Calculated properties

Calculations on the band of the Si-O stretch of OH bonded to Si (mixed with the motion of the slab's own bonds; 2 modes per cell) at the reacting site after the step O-H* + SiH2I2 → O-SiH2I* + HI on OH-terminated α-cristobalite SiO2(101) with 4.9 single Si-OH groups per nm² (A_cell = 1.6 nm²) with r²SCAN+rVV10 (remark: the product may have lower forms) yield an average length of the stretching bonds of 1.626 angstrom, a Cartesian IFC between the bonded atoms in the bond direction of 26.9 eV/Å² and a proportion of the band due to the named motion of 69 %.